First-principles data

## tetragonal TiWO₅ (I4mm, #107)
PET-OMAD-S (machine-learned potential) results
volume: 17 Å³ per atom

## rhombohedral Li₂NbPO₆ (R3, #146)
LDA results
remark: doubtful
hole mass (harmonic mean over directions): 2.893 m_e